Computed values

compound	symmetry	system	functional	remark	result
AlGa$_{5}$Se$_{5}$S	-	ultrathin sheet	PET-MAD-S 1.6+D3(BJ) (machine-learned potential)	doubtful: the cell and its end members may not have kept one structure	ΔE$_{mix}$ vs. isostructural 2D Al$_{6}$Se$_{5}$S and 2D Ga$_{6}$Se$_{5}$S -8.135 meV atom⁻¹
In$_{3}$Ga$_{4}$AlP$_{8}$	Pm	-	PBE	-	cell length a 6.961 angstrom; unit-cell parameter b 4.007 angstrom; c-axis lattice parameter 13.30 angstrom
WMoTe$_{4}$	P2$_{1}$/m	chlorine-for-tellurium substitution (site 3 of 4), 1-in-16 replacement	PBE	doubtful: it includes the strain energy of another functional's geometry	ΔE$_{sub}$ -0.44 eV
CsO$_{2}$	I4/mmm	nitrogen-for-oxygen substitution, -2% biaxial strain in the (001) plane, 1/16 doping	PBEsol	-	average DOS within approximately ±0.4 eV of the Fermi level 1.265 states/eV per atom
Cd$_{2}$HgS$_{2}$Se	Cm	-	r2SCAN	-	direction-averaged hole mass m$_{h}$ (harmonic mean) 0.211 mₑ
GaAl$_{2}$N$_{2}$As(100) slab	P2$_{1}$	film thickness 10.3 Å	PBE	-	avg. NN distance r$_{NN}$ 1.995 angstrom; z$_{max}$ − z$_{min}$ of the slab's atomic positions 9.493 angstrom; shortest interatomic contact 1.827 angstrom
Cu3Pt	Pm-3m	neutral Cu vacancy, 32-atom cell	PBEsol	-	average DOS within approximately ±0.4 eV of the Fermi level 0.443 states/eV per atom
InGaSeTe	-	neutral vacancy on the indium sublattice in a sheet, pure-element reservoirs, 36-atom supercell	PBEsol	-	defect formation enthalpy ΔH$_{f}$ 1.98 eV
Na2TaNbO6	R3	-	PBEsol	doubtful: the cell and its end members may not have kept one structure	mixing energy relative to NaNbO$_{3}$ and NaTaO$_{3}$ in the R3c structure 2.133 meV atom⁻¹
NiCu$_{2}$(111) slab	Fm-3m	film thickness 15.9 Å	PBE	-	surface energy σ 1.03 J m⁻²
AgBiSeS	P2/m	-	PET-OMat-S (machine-learned potential)	-	mixing energy relative to AgBiSe$_{2}$ and AgBiS$_{2}$ in the R-3m structure 7.926 meV atom⁻¹
MoReS$_{4}$	C2/m	ultrathin sheet, layer number N = 1	optB88-vdW	-	average DOS within approximately ±0.2 eV of the Fermi level 0.569 states/eV per atom